## LaIrF₆ in Fm-3m
HSE06 results
calculated energy band gap: 4.45 eV